DFT results

| Formula | System | Theory | Remark | Result |
|---|---|---|---|---|
| bare C54-TiSi2(001) | C atom (bonded to 3 H and C; one of 2 alike) of intact adsorbed ZnEt2, coverage 0.64 per nm² | r2SCAN ΔSCF on r2SCAN+rVV10 geometries | its lab check passed, but had no case like this; the thin slab distorts; the surface is metastable, as it has a lower form | binding energy E_b of the carbon 1s level with respect to the Fermi energy after calibration to one experimental line 284.96 eV |
| bare (0001) surface of α-Al₂O₃ | Si atom (in Cl5Si2; bonded to 2 Cl and Si, and to 3 O of the surface) of reacted Si2Cl6 (split into Cl5Si2 (on Al and O) and Cl (on Al)), surface coverage 0.73 nm⁻² | HSE06 ΔSCF on r2SCAN+rVV10 geometries | not checked against measurements; other products may be lower | Si 2p3/2 core-level shift with respect to Si bound to 3 Cl and another Si in gaseous Si₂Cl₆ -1.32 eV |
| InGaZnO₄ in a low-density amorphous state at 5.24 g/cm³ | O atom (bonded to 2 Ga and 1 Zn at 1.81 to 1.97 Å), pristine, quenched model 8 | r2SCAN with semicore states | such values missed their lab check; a learned potential made the glass; the sign means little, as η is near 1 | ¹⁷O quadrupole coupling constant (C_Q) 4.38 MHz |
| Cl⁺ elimination from TiCl₃(NH₂)⁺ in vacuum to yield TiCl₂(NH₂) | - | ωB97M-V//ωB97X-D3(BJ) | not checked against measurements | 0 K dissociation energy 6.91 eV |